Calculated properties

cubic nickel monoaluminide (#221), Cl at a vacancy trap on the Ni sublattice, Cl adjacent to 8 Al and 6 Ni by r²SCAN (remark: rough, from a coarse k-mesh) -> relaxation volume ΔV_rel 10.3 Å³
4H-carborundum, zirconium interstitial, at the lowest point of the migration energy curve by HSE06 (remark: not checked against measurements) -> V_rel (q = 0) 22.4 Å³
orthorhombic Ru2Si (#62), missing ruthenium atom, Wyckoff 4c site of Ru, shortest interatomic distance 2.44 Å (to Si) by r²SCAN -> relaxation volume in a 192-site supercell -4.7 Å³, distance from the vacancy to the nearest Si atom 2.28 Å
monoclinic zirconium oxide, defect pair of oxygen-site nitrogen and a missing oxygen atom, energetically preferred configuration in each charge state by DD-r²SCAN (remark: not checked against measurements) -> defect relaxation volume in charge state -1 at E_F = E_VBM 2.2 Å³, Ω_rel for q = -1 with E_F at the conduction-band minimum 1.9 Å³, dΔE_f/dε for (001) in-plane biaxial strain (positive in tension), q = -1, ε_F = 0 at the VBM -61 meV/%, slope of defect formation energy vs. tensile strain, uniaxial stress along [100], charge -1, Fermi level at the valence band edge -62 meV/%
elemental silicon, copper on a lattice site, energetically preferred configuration in each charge state by DD-r²SCAN (remark: the spin is unsure) -> defect relaxation volume in charge state -1 at E_F = E_VBM -4.4 Å³, Ω_rel for q = -1 with E_F at the conduction-band minimum -1.7 Å³, (dE_f/dε_∥)_min over orientations, (001) biaxial strain, tension positive, q = -1, E_F = E_VBM -115 meV/%, maximum dE_f/dε over defect orientations for biaxial tensile strain in the (001) plane, q = -1, E_F at the VBM 109 meV/%, strain derivative of the defect formation energy for uniaxial stress along [110] (tensile strain positive), charge state -1, E_F at the VBM, minimum over defect orientations -54 meV/%, max ∂E_form/∂ε for [110] uniaxial stress, tension positive, maximum taken over orientations, charge state q = -1, ε_F = VBM 51 meV/%
bixbyite indium sesquioxide (#206), chlorine interstitial, at the lowest point of the migration energy curve by HSE06 (remark: a rival form or path lies close; not checked against measurements) -> defect relaxation volume in charge state +1 at E_F = E_VBM 20.6 Å³, Ω_rel for q = +1 with E_F at the conduction-band minimum 26.6 Å³
monoclinic hafnium zirconate (#7), aluminum interstitial, atomically ordered alloy, minimum-energy site along the migration pathway by HSE06 (remark: a rival form or path lies close; not checked against measurements) -> defect relaxation volume in charge state +3 at E_F = E_VBM 18.0 Å³, Ω_rel for q = +3 with E_F at the conduction-band minimum 23.2 Å³
alpha-Al2O3 (R-3c), Cl on O's site next to a vacancy of O, in the lowest form on its migration path by PBEsol (remark: a rival form or path lies close; the pair may not be bound; not checked against measurements) -> defect relaxation volume in charge state +3 at E_F = E_VBM 17.3 Å³, Ω_rel for q = +3 with E_F at the conduction-band minimum 41.8 Å³
zinc-blende ZnS (F-43m), vacancy of S next to a vacancy of S, in its lowest form at each charge by HSEsol (remark: not checked against measurements) -> defect relaxation volume in charge state +2 at E_F = E_VBM 4.0 Å³, Ω_rel for q = +2 with E_F at the conduction-band minimum 22.7 Å³, (dE_f/dε_∥)_min over orientations, (001) biaxial strain, tension positive, q = +2, E_F = E_VBM -55 meV/%, maximum dE_f/dε over defect orientations for biaxial tensile strain in the (001) plane, q = +2, E_F at the VBM 10 meV/%, strain derivative of the defect formation energy for uniaxial stress along [110] (tensile strain positive), charge state +2, E_F at the VBM, minimum over defect orientations -28 meV/%, max ∂E_form/∂ε for [110] uniaxial stress, tension positive, maximum taken over orientations, charge state q = +2, ε_F = VBM 37 meV/%
β-Ga2O3 (C2/m), N on O's site next to interstitial H, in its lowest form at each charge by DD-r²SCAN (remark: the pair may not be bound; not checked against measurements) -> defect relaxation volume in charge state +3 at E_F = E_VBM 7.2 Å³, Ω_rel for q = +3 with E_F at the conduction-band minimum 28.8 Å³
monoclinic HfO2 (P21/c), F on O's site next to F on O's site, in its lowest form at each charge by r²SCAN (remark: the pair may not be bound; not checked against measurements) -> defect relaxation volume in charge state +2 at E_F = E_VBM -0.1 Å³, Ω_rel for q = +2 with E_F at the conduction-band minimum 1.6 Å³, dΔE_f/dε for (001) in-plane biaxial strain (positive in tension), q = +2, ε_F = 0 at the VBM 13 meV/%, slope of defect formation energy vs. tensile strain, uniaxial stress along [100], charge +2, Fermi level at the valence band edge 62 meV/%
NiSi2 (Fm-3m), W on Ni's site by RPBE (remark: not checked against measurements) -> relaxation volume ΔV_rel 8.0 Å³, slope of the defect formation energy versus biaxial strain in the (001) plane (tensile positive) -40 meV/%, formation energy change per unit tensile strain under [100] uniaxial stress -12 meV/%